Simulation summary

Within rev-vdW-DF2, PbSnSe2Te in R3m, no. 160 is found to have an atomic volume of 29.1 Å³ per atom. Al4In2WO12 in P1, no. 1 was studied in MACE-MPA-0+D3(BJ) (machine-learned potential), where its transverse acoustic velocity v_T in polycrystalline form equals 3.134 km s⁻¹ and its θ_D^el equals 480.7 K. rocksalt barium selenide(001) (thickness t = 6.7 Å) was studied in PBE+D3, where its conduction band minimum below the vacuum level equals 2.01 eV. Experimentally, BaSe (cubic, Fm-3m) has an electron affinity of 0.95 eV (298 K). A sheet of PbBrI in R3m (2 layers) was studied in vdW-DF-cx, where its cleavage energy equals 0.26 J/m². Within WC, B on the N site (next to 3 Hf and 3 Nb) in Hf3ZrNb4N8 in P-6m2, no. 187 (1 out of 16) is found to have an electronic DOS in a window of about ±0.4 eV centered on the Fermi energy of 0.367 states/eV per atom. A sheet of In2SeS in P3m1, no. 156 (thickness of 2 layers) was studied in HSE06@PBE, where its ionization energy equals 6.16 eV. Within PET-OMat-S+D3(BJ) (machine-learned potential), 4H-silicon carbide(10-10) in P63mc, no. 186 (H-passivated thin film, t = 5.4 Å) is found to have a surface formation energy with respect to the bulk and H2 molecules of 0.144 J/m². A sheet of BiSbSe3 in R3m, no. 160 (thickness 1 layer) was studied in r2SCAN+D4 (remark: doubtful: it includes the strain energy of another functional's geometry), where its formation energy per atom equals -0.31 eV per atom.